Computed values

* sinoite (Si₂N₂O), phosphorus–hydrogen complex (P_Si–Hᵢ), charge +1, spin 1/2, about C1 symmetry, nucleus: Si with 1 O at 1.61 Å and 3 N at 1.71 to 1.78 Å, 2.88 Å from the atom with the most spin: PBEsol on HSE06 geometries (remark: this charge is never the stable one) Voronoi spin population of the atom 0.000 electrons
* amorphous InGaZnO4 (cooled at 3 K/ps), O atom (bonded to 1 Ga and 2 Zn; 2.99 Å from the defect) at an O vacancy holding one H (charge -1; as H on metal; the missing O was bonded to 1 Ga and 3 Zn; nearest metals Zn at 2.0 Å, Ga at 2.0 Å, In at 2.1 Å, Zn at 2.8 Å and Ga at 2.9 Å): DFT (r2SCAN) (remark: not checked against measurements; a learned potential made the glass; metals trap two of the electrons, and in HSE06 such forms are almost never as stable as charge +1; without the cell's charged background, about 0.2 eV higher per unit of positive charge; with the core hole its sign may differ) initial-state O 1s core-level binding energy shift relative to the O average in the defect-free film -0.32 eV, O 1s binding energy shift in the initial-state approximation, relative to the same atom without the defect -0.26 eV
* Ta (Im3̄m), freestanding [110]-oriented nanowire, 0.44 nm in diameter,, 4 atoms/cell: DFT (r2SCAN) (remark: its spin cancels within each atom; magnetic here, unlike the bulk, perhaps spuriously; another spin state competes) max. site magnetic moment 0.00 μ_B
* beta-Si₃N₄, substitutional arsenic on the nitrogen site (AsN), at the N site with 3 Si neighbors (average distance 1.73 Å), spin moment 1 μB in the +1 charge state and 0 μB in the 0 charge state, with the 0 charge state in a metastable structure: DD-r2SCAN (remark: one charge is never the lowest (negative U); such values missed their lab check) vertical PL energy, conduction band electron captured by the defect at q = +1 3.21 eV, E_opt (vertical), electron photoionization to the conduction band from charge 0 4.81 eV, vertical emission energy for radiative hole capture at charge state 0 2.14 eV, vertical absorption energy for exciting a valence band electron to the defect at charge +1 3.74 eV
* ordered Ga₀.₁₂₅Al₀.₈₇₅N (Cm), ruthenium in an interstitial position (Ruᵢ), alloy with an ordered atomic arrangement: DFT (r2SCAN) (remark: the spin is unsure; a lower state may be missing) Ru site-projected magnetic moment inside the PAW augmentation sphere, defect charge +1 0.72 μ_B, Ru site-projected magnetic moment inside the PAW augmentation sphere, defect charge -1 0.66 μ_B
* C-type Sc₂O₃, substitutional gallium on the scandium site (GaSc), site 8a, first coordination shell 6 × O, average site–O distance 2.12 Å: DFT (r2SCAN) (remark: this charge state isn't settled) Ga–O nearest-neighbour bond length for charge +1 1.98 Å, Δr(Ga) from the lattice site, q = +1 0.08 Å
* an N dangling bond (backed by three Al) near the interface of Al2O3 on Al0.25Ga0.75N(0001), 1.1 Å into the Al0.25Ga0.75N from interface 2, the N face, (000-1), of Al0.25Ga0.75N against Al2O3, total charge 0, reaction: N• + H2 → N-H + H: hybrid DFT (HSE06) (remark: one path at one site in one model; the start was held apart, and is no minimum; the H2 is bound to the site; the released atom ends up bonded, not free; not checked against measurements) IS energy referenced to the separated reactants, neutral dangling bond and gas-phase H₂ 0.60 eV
* gaseous AlMe2(OMe), name: methoxodimethylaluminium: r2SCAN-D4//ωB97X-D3(BJ) (remark: not checked against measurements; the ion is at best metastable) adiabatic electron affinity (EA_a) 0.06 eV, vertical photodetachment energy of the anion 0.81 eV